First-principles data

•Ga≡N3 defect near the interface of Si3N4 on polar-face GaN, 0.6 Å into the GaN from interface 1, the Ga face, (0001), of GaN against Si3N4, total charge 0, reaction: Ga-H + HF → Ga-F + H2; r2SCAN (remark: one path at one site in one model; a doubtful saddle; no saddle lies above both ends; not checked against measurements); saddle-point energy measured from the neutral passivated site and a gas-phase HF molecule at infinite separation 1.57 eV